formula  symmetry  theory  result
YCoSn2  Immm  r2SCAN  NN Co–Sn separation 2.50 Å; NN Y–Sn separation 3.05 Å; NN Y–Co separation 3.30 Å
C₂H₃CuN₄  P2₁/c, no. 14  r2SCAN+rVV10  NN N–H separation 1.01 Å; NN C–H separation 1.08 Å; NN C–N separation 1.32 Å; NN Cu–N separation 1.93 Å
CsRb2InCl6  P21/c  r2SCAN+rVV10  NN In–Cl separation 2.51 Å; NN Rb–Cl separation 3.21 Å; NN Cs–Cl separation 3.32 Å
KNp(SO4)2  P-1  r2SCAN+U  NN S–O separation 1.47 Å; NN Np–O separation 2.46 Å; NN K–O separation 2.67 Å
As₄La₃Rh₄  Immm, no. 71  r2SCAN  NN Rh–As separation 2.43 Å; NN La–As separation 3.17 Å; NN La–Rh separation 3.20 Å
BaCl₆PuRb  P3̄1c, no. 163  r2SCAN+rVV10  NN Pu–Cl separation 2.73 Å; NN Ba–Cl separation 3.07 Å; NN Rb–Cl separation 3.25 Å
ScTi  Pmmn, no. 59  r2SCAN  distance between nearest titanium atoms 2.84 Å; distance between nearest scandium atoms 3.07 Å; NN Sc–Ti separation 3.07 Å
MgNiAu2  P4/mmm  r2SCAN  NN Mg–Au separation 2.75 Å; NN Ni–Au separation 2.75 Å
Ge₂Li₂RaZn₂  R3̄m, no. 166  r2SCAN  NN Zn–Ge separation 2.54 Å; NN Li–Zn separation 2.73 Å; NN Ra–Ge separation 3.54 Å
CsNi(SeO4)2  R-3  r2SCAN+U  NN Se–O separation 1.62 Å; NN Ni–O separation 1.96 Å; NN Cs–O separation 3.12 Å
Fr4ZnSb2  R-3m  r2SCAN+rVV10  NN Zn–Sb separation 2.47 Å; NN Fr–Sb separation 3.87 Å; NN Fr–Zn separation 3.92 Å
Pt₂Si₃Y₂  Cmcm, no. 63  r2SCAN  distance between nearest silicon atoms 2.33 Å; NN Pt–Si separation 2.44 Å; NN Y–Si separation 2.91 Å
C14H11AgN6O3  P-1  r2SCAN+rVV10  NN N–H separation 1.01 Å; NN C–H separation 1.08 Å; NN O–N separation 1.25 Å; NN C–N separation 1.33 Å; NN Ag–N separation 2.22 Å
AuCaGaMg  Amm2, no. 38  r2SCAN  NN Mg–Au separation 2.68 Å; NN Au–Ga separation 2.73 Å; NN Ca–Au separation 2.91 Å
AlFeHfRh  F4̄3m, no. 216  r2SCAN  NN Fe–Al separation 2.66 Å; NN Hf–Fe separation 2.66 Å; NN Hf–Rh separation 2.66 Å
La3ScSn12  P4/mmm  r2SCAN  NN Sc–Sn separation 3.22 Å; distance between nearest tin atoms 3.22 Å; NN La–Sn separation 3.38 Å
C₃Ta₄  R3m, no. 160  r2SCAN  NN Ta–C separation 2.14 Å
B₂Fe₅SiV₂  P4/mbm, no. 127  r2SCAN  NN Fe–B separation 1.99 Å; NN Fe–Si separation 2.33 Å; NN V–B separation 2.38 Å
ordered ScMg₀.₂Zn₀.₈  P4/mmm, no. 123  r2SCAN  NN Sc–Zn separation 2.86 Å; NN Sc–Mg separation 3.17 Å
Fe₃N₈W₄  C2/m, no. 12  r2SCAN  NN Fe–N separation 2.03 Å; NN W–N separation 2.05 Å
Bi₂Li₃Tb  P3̄m1, no. 164  r2SCAN  NN Li–Bi separation 2.78 Å; distance between nearest lithium atoms 2.89 Å; NN Tb–Bi separation 3.23 Å
Rb₄Se₈SmTm₃  R3̄m, no. 166  r2SCAN+rVV10  NN Tm–Se separation 2.84 Å; NN Sm–Se separation 2.91 Å; NN Rb–Se separation 3.35 Å
Na₃Se₆U₂V  C2/m, no. 12  r2SCAN  NN V–Se separation 2.75 Å; NN U–Se separation 2.87 Å; NN Na–Se separation 2.97 Å
FeZnZr₆  C2/m, no. 12  r2SCAN  NN Zr–Fe separation 2.47 Å; NN Zr–Zn separation 2.89 Å
AsBaH₂Sc  Cmcm, no. 63  r2SCAN  NN Sc–H separation 2.03 Å; NN Ba–H separation 2.64 Å; NN Sc–As separation 2.78 Å
Cu₂Ni  Cmcm, no. 63  r2SCAN  distance between nearest copper atoms 2.47 Å; NN Ni–Cu separation 2.47 Å
Pr₅Sn₃  I4/mcm, no. 140  r2SCAN  distance between nearest praseodymium atoms 3.20 Å; distance between nearest tin atoms 3.20 Å; NN Pr–Sn separation 3.28 Å
AuPd₂Sb  P4/mmm, no. 123  r2SCAN  NN Pd–Sb separation 2.84 Å; NN Pd–Au separation 2.86 Å
Ag₂CeLaSb₄  P4mm, no. 99  r2SCAN+rVV10  NN Ag–Sb separation 2.86 Å; distance between nearest antimony atoms 3.10 Å; NN Ce–Sb separation 3.23 Å; NN La–Sb separation 3.27 Å
Al₂Te₃  Cc, no. 9  r2SCAN+rVV10  NN Al–Te separation 2.54 Å
Au₂Ce₃Ru₂Si₄  Immm, no. 71  r2SCAN  NN Ru–Si separation 2.38 Å; distance between nearest silicon atoms 2.38 Å; NN Au–Si separation 2.48 Å; NN Ce–Ru separation 3.18 Å; NN Ce–Si separation 3.23 Å
Cu₂Fe₃O₂₄P₆Ti  P1, no. 1  r2SCAN+U  NN P–O separation 1.51 Å; NN Ti–O separation 1.87 Å; NN Fe–O separation 1.89 Å; NN Cu–O separation 2.02 Å